{"compound": "Al5GaP2As3Sb", "space_group": "Cm, no. 8", "method": "SCAN", "remark": "doubtful: it includes the strain energy of another functional's geometry", "energy of mixing from Ga6P2As3Sb and Al6P2As3Sb in the Cm structure [meV/atom]": 11.35}